1. cubic NiSbTe [P2₁3], (0 0 1)-oriented surface, 9.4 Å thick: r2SCAN+rVV10 density of states within about 0.2 eV of the Fermi level 0.452 states/eV per atom
2. Pt2PdSi4 [R-3m], (10-11) surface, 9.9 Å film: HISS density of states within about 0.2 eV of the Fermi level 0.340 states/eV per atom
3. tetragonal Ag₂AlCu [P4mm], (1 1 0)-oriented surface, 4.3 Å thick: DFT-PBEsol density of states within about 0.2 eV of the Fermi level 0.510 states/eV per atom
4. TiAu2Al [Fm-3m], (110) surface, 11.3 Å film: DFT (r2SCAN) density of states within about 0.2 eV of the Fermi level 0.709 states/eV per atom
5. Fe3Co2Pd [P4/mmm], (110) surface, 7.7 Å film: optB88-vdW density of states within about 0.2 eV of the Fermi level 0.881 states/eV per atom, spin polarisation near the Fermi level -61.56 %, largest spin moment on one atom 3.010 μB
6. Al₃NiSc₃Si₂, slab cut parallel to the (101̄0) plane, ~11 Å thick, indexed on the ordered crystal's axes, outermost Sc replaced by Mg: DFT (r2SCAN) density of states within about 0.2 eV of the Fermi level 0.418 states/eV per atom
7. Au3Cu [Pmmm], (110) surface, 6.1 Å film: vdW-DF-cx density of states within about 0.2 eV of the Fermi level 0.355 states/eV per atom
8. monoclinic AuPd₅ [C2/m], (1 0 0)-oriented surface, 11.3 Å thick: DFT-PBEsol density of states within about 0.2 eV of the Fermi level 1.904 states/eV per atom